Computed values

- CuZrY (space group C2/m): r²SCAN unscreened Drude plasma energy 2.59 eV, minimum Drude plasma frequency over polarization directions 1.97 eV, first (lowest) plasmon energy 13.68 eV, plasmonic quality factor −ε$_1$/ε$_2$ at 633 nm 0.29, absorptance averaged over the solar spectrum in the opaque limit 39 %, visible transmittance T$_{vis}$ at a film thickness of 10 nm 23 %
- AlMgC (space group R$\bar{3}$m): r²SCAN+rVV10 unscreened Drude plasma energy 2.64 eV, minimum Drude plasma frequency over polarization directions 2.00 eV, first (lowest) plasmon energy 17.39 eV, threshold photon energy ħω_ib for interband absorption 0.39 eV, absorptance averaged over the solar spectrum in the opaque limit 57 %, visible transmittance T$_{vis}$ at a film thickness of 10 nm 59 %
- Mo$_5$VNb$_4$ (space group P4/mmm): r²SCAN unscreened Drude plasma energy 7.85 eV, minimum Drude plasma frequency over polarization directions 7.31 eV, first (lowest) plasmon energy 11.16 eV, plasmonic quality factor −ε$_1$/ε$_2$ at 633 nm 0.11, absorptance averaged over the solar spectrum in the opaque limit 32 %, visible transmittance T$_{vis}$ at a film thickness of 10 nm 17 %
- GaRhCaSr (space group R3m): r²SCAN+rVV10 unscreened Drude plasma energy 4.03 eV, minimum Drude plasma frequency over polarization directions 3.47 eV, first (lowest) plasmon energy 5.86 eV, plasmonic quality factor −ε$_1$/ε$_2$ at 633 nm 0.41, absorptance averaged over the solar spectrum in the opaque limit 39 %, visible transmittance T$_{vis}$ at a film thickness of 10 nm 43 %
- NiCo$_2$Hf (space group P4/mmm): r²SCAN unscreened Drude plasma energy 3.95 eV, first (lowest) plasmon energy 15.81 eV, absorptance averaged over the solar spectrum in the opaque limit 45 %, visible transmittance T$_{vis}$ at a film thickness of 10 nm 12 %, width of the energy range where the principal components of Re ε differ in sign 0.00 eV, interband ε$_2$ averaged over 800–2500 nm 19
- HfNi2Zn3 (space group P6/mmm): r²SCAN unscreened Drude plasma energy 4.77 eV, minimum Drude plasma frequency over polarization directions 4.05 eV, first (lowest) plasmon energy 13.34 eV, plasmonic quality factor −ε$_1$/ε$_2$ at 633 nm 0.17, absorptance averaged over the solar spectrum in the opaque limit 39 %, visible transmittance T$_{vis}$ at a film thickness of 10 nm 29 %
- Al$_2$Pd$_2$Mg (space group P$\bar{3}$m1): r²SCAN unscreened Drude plasma energy 6.72 eV, first (lowest) plasmon energy 15.64 eV, plasmonic quality factor −ε$_1$/ε$_2$ at 633 nm 0.74, absorptance averaged over the solar spectrum in the opaque limit 33 %, visible transmittance T$_{vis}$ at a film thickness of 10 nm 47 %, width of the energy range where the principal components of Re ε differ in sign 0.00 eV
- ReMgSr$_2$O$_6$ (space group C2/m): r²SCAN unscreened Drude plasma energy 1.68 eV, minimum Drude plasma frequency over polarization directions 1.45 eV, first (lowest) plasmon energy 1.03 eV, width of the transparent region above the plasmon frequency 2.05 eV, absorptance averaged over the solar spectrum in the opaque limit 80 %, visible transmittance T$_{vis}$ at a film thickness of 10 nm 95 %
- SrBi2 (space group P21/m): r²SCAN+rVV10 unscreened Drude plasma energy 2.21 eV, minimum Drude plasma frequency over polarization directions 1.26 eV, first (lowest) plasmon energy 11.51 eV, plasmonic quality factor −ε$_1$/ε$_2$ at 633 nm 0.07, absorptance averaged over the solar spectrum in the opaque limit 45 %, visible transmittance T$_{vis}$ at a film thickness of 10 nm 24 %
- La5Mg (space group P4/mmm): r²SCAN unscreened Drude plasma energy 2.97 eV, minimum Drude plasma frequency over polarization directions 2.25 eV, first (lowest) plasmon energy 9.76 eV, plasmonic quality factor −ε$_1$/ε$_2$ at 633 nm 0.40, absorptance averaged over the solar spectrum in the opaque limit 35 %, visible transmittance T$_{vis}$ at a film thickness of 10 nm 22 %
- Sc3TiAs4 (space group Cmmm): r²SCAN unscreened Drude plasma energy 3.59 eV, minimum Drude plasma frequency over polarization directions 3.39 eV, first (lowest) plasmon energy 17.83 eV, absorptance averaged over the solar spectrum in the opaque limit 56 %, visible transmittance T$_{vis}$ at a film thickness of 10 nm 30 %, width of the energy range where the principal components of Re ε differ in sign 0.00 eV
- Ti6Pb2O (space group P-3m1): r²SCAN unscreened Drude plasma energy 2.15 eV, minimum Drude plasma frequency over polarization directions 1.76 eV, first (lowest) plasmon energy 16.14 eV, absorptance averaged over the solar spectrum in the opaque limit 46 %, visible transmittance T$_{vis}$ at a film thickness of 10 nm 28 %, width of the energy range where the principal components of Re ε differ in sign 0.00 eV
- ZnRhMg$_2$Sr (space group P4/mmm): r²SCAN unscreened Drude plasma energy 4.59 eV, minimum Drude plasma frequency over polarization directions 4.53 eV, first (lowest) plasmon energy 10.85 eV, absorptance averaged over the solar spectrum in the opaque limit 52 %, visible transmittance T$_{vis}$ at a film thickness of 10 nm 36 %, width of the energy range where the principal components of Re ε differ in sign 0.00 eV
- HfTiAs2 (space group P-3m1): r²SCAN unscreened Drude plasma energy 3.58 eV, minimum Drude plasma frequency over polarization directions 3.13 eV, first (lowest) plasmon energy 19.49 eV, absorptance averaged over the solar spectrum in the opaque limit 51 %, visible transmittance T$_{vis}$ at a film thickness of 10 nm 36 %, width of the energy range where the principal components of Re ε differ in sign 0.00 eV
- Pd3CuZn2 (space group P4/mmm): r²SCAN unscreened Drude plasma energy 6.36 eV, minimum Drude plasma frequency over polarization directions 5.95 eV, plasmonic quality factor −ε$_1$/ε$_2$ at 633 nm 0.47, absorptance averaged over the solar spectrum in the opaque limit 35 %, visible transmittance T$_{vis}$ at a film thickness of 10 nm 30 %, width of the energy range where the principal components of Re ε differ in sign 0.00 eV
- Ga$_4$Au$_3$RhCa$_2$ (space group P$\bar{4}$m2): r²SCAN unscreened Drude plasma energy 4.59 eV, minimum Drude plasma frequency over polarization directions 3.07 eV, first (lowest) plasmon energy 12.09 eV, plasmonic quality factor −ε$_1$/ε$_2$ at 633 nm 0.67, absorptance averaged over the solar spectrum in the opaque limit 33 %, visible transmittance T$_{vis}$ at a film thickness of 10 nm 30 %
- AgCa$_2$Si$_3$ (space group Fddd): r²SCAN unscreened Drude plasma energy 1.65 eV, minimum Drude plasma frequency over polarization directions 1.25 eV, first (lowest) plasmon energy 13.45 eV, absorptance averaged over the solar spectrum in the opaque limit 58 %, visible transmittance T$_{vis}$ at a film thickness of 10 nm 27 %, width of the energy range where the principal components of Re ε differ in sign 0.00 eV
- NdSb (space group P4/mmm): r²SCAN+rVV10 unscreened Drude plasma energy 4.00 eV, minimum Drude plasma frequency over polarization directions 2.72 eV, first (lowest) plasmon energy 14.59 eV, absorptance averaged over the solar spectrum in the opaque limit 48 %, visible transmittance T$_{vis}$ at a film thickness of 10 nm 25 %, width of the energy range where the principal components of Re ε differ in sign 0.12 eV
- Ti3Ni5 (space group P4/mmm): r²SCAN unscreened Drude plasma energy 3.95 eV, minimum Drude plasma frequency over polarization directions 2.44 eV, first (lowest) plasmon energy 14.21 eV, absorptance averaged over the solar spectrum in the opaque limit 46 %, visible transmittance T$_{vis}$ at a film thickness of 10 nm 16 %, width of the energy range where the principal components of Re ε differ in sign 0.00 eV
- La3Au4Zn4 (space group Immm): r²SCAN unscreened Drude plasma energy 3.52 eV, minimum Drude plasma frequency over polarization directions 3.03 eV, first (lowest) plasmon energy 12.35 eV, plasmonic quality factor −ε$_1$/ε$_2$ at 633 nm 0.49, absorptance averaged over the solar spectrum in the opaque limit 35 %, visible transmittance T$_{vis}$ at a film thickness of 10 nm 29 %
- LaMn4P12 (space group Im-3): r²SCAN unscreened Drude plasma energy 1.52 eV, first (lowest) plasmon energy 21.46 eV, absorptance averaged over the solar spectrum in the opaque limit 56 %, visible transmittance T$_{vis}$ at a film thickness of 10 nm 24 %, interband ε$_2$ averaged over 800–2500 nm 16
- Ba2CuIn7 (space group P-4m2): r²SCAN unscreened Drude plasma energy 4.04 eV, minimum Drude plasma frequency over polarization directions 2.88 eV, first (lowest) plasmon energy 10.63 eV, plasmonic quality factor −ε$_1$/ε$_2$ at 633 nm 0.20, absorptance averaged over the solar spectrum in the opaque limit 39 %, visible transmittance T$_{vis}$ at a film thickness of 10 nm 21 %
- LaPdSn3 (space group Cmmm): r²SCAN unscreened Drude plasma energy 3.75 eV, minimum Drude plasma frequency over polarization directions 2.08 eV, first (lowest) plasmon energy 12.65 eV, absorptance averaged over the solar spectrum in the opaque limit 43 %, visible transmittance T$_{vis}$ at a film thickness of 10 nm 24 %, width of the energy range where the principal components of Re ε differ in sign 0.00 eV
- SnTe$_2$Se (space group Cmcm): r²SCAN+rVV10 unscreened Drude plasma energy 3.70 eV, minimum Drude plasma frequency over polarization directions 1.27 eV, first (lowest) plasmon energy 16.19 eV, absorptance averaged over the solar spectrum in the opaque limit 44 %, visible transmittance T$_{vis}$ at a film thickness of 10 nm 22 %, width of the energy range where the principal components of Re ε differ in sign 0.00 eV